Simulation summary

crystal & symmetry & method & remark & E$_{form}$ [eV atom⁻¹] \\
\hline
orthorhombic Ta$_3$C$_2$N & Ama2 & vdW-DF-C09 & doubtful: it includes the strain energy of another functional's geometry & -0.72 \\